Simulation summary

vdW-DF-C09 run on CrS8Sb3 in R-3m, rhombohedral finished: net moment = 0.1 μB/atom
DFT (LDA) run on Bi2NiTi6 in P31m, trigonal, neutral Ti vacancy (VTi) (13-fold site), calculated in a cell of 27 atoms finished: density of states within about 0.4 eV of the Fermi level = 1.182 states/eV per atom
DFT-r2SCAN run on AlCo2Fe2GaMn2 in P-4m2, tetragonal, neutral Co vacancy (VCo), 32-atom cell, chemical potentials of the pure elements (remark: doubtful: it relaxed to a cell whose proportions differ from the given one's by over 8%) finished: defect formation energy = 1.6 eV
rev-vdW-DF2 run on GaSbSe2Te in P3m1, trigonal finished: calculated band gap = 0.0 eV
DFT-r2SCAN run on AlNiO4Sc in Imma, orthorhombic (remark: not the ground state) finished: calculated widest gap near the Fermi level = 2.443 eV, calculated gap between filled and empty levels = 2.443 eV
rev-vdW-DF2 run on MgPt8 in I4/mmm, tetragonal, (110) surface, 11.7 Å thick film finished: work function = 5.8 eV
DFT-HSE06 run on AlLuSi in Cmcm, orthorhombic, (110) surface, 14.7 Å thick film finished: calculated band gap = 0.0 eV
DFT (LDA) run on Ga4HgSb4Se in Cm, monoclinic, Te dopant on a Sb site (TeSb) (site 4 of 4), on 1 of 12 sublattice sites (remark: doubtful: it includes the strain energy of another functional's geometry) finished: substitution energy = 0.3 eV
DFT-HSE06 run on BaBi4CaSr2Zn2 in Cm, monoclinic finished: mean distance from Ba to its 5 nearest neighbours = 3.512 Å, mean distance from Ca to its 5 nearest neighbours = 3.311 Å
DFT-HSE06 run on BaPtTe in P63/mmc, hexagonal, (11-20) surface, 6.9 Å thick film finished: ionization energy = 3.9 eV
r2SCAN0 run on IN3Rb2 in P4/mbm, tetragonal finished: calculated widest gap near the Fermi level = 6.292 eV, calculated gap between filled and empty levels = 6.292 eV
DFT-r2SCAN run on Zr2Ti2VN5 in R-3m, Sn substituting for Zr, 1 in 8 finished: lattice constant a = 3.085 Å, lattice constant c = 37.86 Å, mean distance from the doped site to its 6 nearest neighbours = 2.223 Å
SevenNet-0 (machine-learned potential) run on Mo6Ta in I4/mmm, tetragonal finished: bulk modulus = 200 GPa
DFT-HSE06 run on AlGa5PSb5 in P1, triclinic, neutral Sb vacancy (VSb) (site 3 of 5), 24-atom cell, chemical potentials of the pure elements (remark: doubtful: it includes the strain energy of another functional's geometry) finished: defect formation energy = 2.9 eV
DFT-HSE06 run on Mo7Nb9 in Pm-3m, cubic, Ta dopant on a Nb site (TaNb) (next to 8 Nb), on 1 of 18 sublattice sites finished: substitution energy = 0.0 eV
SevenNet-0 (machine-learned potential) run on BaCa3Mg4Bi8 in I4mm finished: bulk modulus = 22 GPa
DFT-r2SCAN run on Ru5Si3 in Pbam, orthorhombic, Ge dopant on a Si site (GeSi) (8-fold site), on 1 of 12 sublattice sites finished: lattice constant a = 5.252 Å, lattice constant b = 9.805 Å, lattice constant c = 4.023 Å, mean distance from the doped site to its 8 nearest neighbours = 2.495 Å, change in volume per atom = 0.686 %
r2SCAN+rVV10 run on Cl3KMn in P21/m, monoclinic, neutral F interstitial (F_{i}), calculated in a cell of 30 atoms (remark: not the ground state) finished: net spin moment of the cell = 29 μB, largest spin moment on one atom = 4.452 μB
HISS run on HfNbCS in P-6m2 finished: density of states within about 0.2 eV of the Fermi level = 0.259 states/eV per atom
PET-OMat-S (machine-learned potential) run on D022 Al3Nb in I4/mmm, tetragonal, As dopant on an Al site (AsAl) (site 1 of 2), on 1 of 27 sublattice sites finished: substitution energy = 1.0 eV
DFT (LDA) run on BrCl5Rb2Ti in I4mm, tetragonal (remark: doubtful: it includes the strain energy of another functional's geometry) finished: energy of formation = -2.0 eV/atom
HSE12s run on GaRhZr in P-62m, hexagonal, (10-10) surface, 18.7 Å thick film finished: density of states within about 0.2 eV of the Fermi level = 0.508 states/eV per atom
WC run on CuPtSc in I4mm, tetragonal, (100) surface, 6.7 Å thick film finished: surface energy = 2.1 J/m2
MACE-MPA-0 (machine-learned potential) run on Al11Co in P-3m1, trigonal, Pt dopant on a Co site (PtCo), on 1 of 4 sublattice sites finished: substitution energy = -0.9 eV